1. NbCuNi6 in Cmmm, -3% biaxial strain in the (001) plane, other dimensions held: vdW-DF2 average DOS within approximately ±0.2 eV of the Fermi level 0.868 states/eV per atom